We ran GGA-PBE on Ta6PtAl in Pm-3 (remark: doubtful) and found that its N(E) within ~0.2 eV of EF is 1.227 states/eV per atom.
When orthorhombic TiWAl2 in Cmmm is calculated with EAM (force field), the K0 is 117 GPa.
We ran PW91 on rhombohedral ordered PdSe0.75S1.25 in R3 (-0.8% biaxial strain in the (0001) plane) and found that its N(E) within ~0.4 eV of EF is 0.579 states/eV per atom.
We ran GGA-PBE on TmEr2Mn13B2 in Cmmm and found that its E_form is -0.04 eV/atom.
When B20 CoSi in P213 (-1% biaxial strain in the (001) plane) is calculated with PBEsol0, the calculated direct band gap is 0.827 eV.
We ran r²SCAN on Heusler LuAu2In (+3% biaxial strain in the (001) plane, other dimensions held) and found that its N(E) within ~0.2 eV of EF is 0.404 states/eV per atom, its average Fermi velocity is 9.289 10⁵ m/s, its strain energy is 21.87 meV/atom and its average in-plane stress (tensile positive) is 5.699 GPa.
We ran PBE+D3(BJ) on tetragonal SrSnO2 in P4mm and found that its static k value is 25.1.
We ran PET-MAD-S 1.6 (machine-learned potential) on orthorhombic NbTiV2Si4 in Pmmm and found that its K0 is 146 GPa.
When hexagonal Mo3Ir3Ge2Si in P-6 is calculated with GGA-PBEsol, the E_form is -0.25 eV/atom.
We ran r²SCAN on monoclinic ordered Hf0.5Zr0.5Ta1.5Nb0.5C3 in Cm (+1.5% uniaxial strain along [001]) and found that its longest Nb–X distance (X = first-shell neighbor) is 2.308 Å and its ⟨ε⊥⟩ is -0.318 %.
We ran rVV10 on NbW2MoSe8 in P-6m2 (on the lattice of NbW2MoS8) and found that its N(E) within ~0.4 eV of EF is 0.236 states/eV per atom.
When orthorhombic ordered HfSn0.5Ge0.5O4 in Cmmm (-0.5% biaxial strain in the (001) plane) is calculated with GGA-PBEsol, the longest Sn–X distance (X = first-shell neighbor) is 2.099 Å and the εzz (z normal to the (001) plane) is 0.329 %.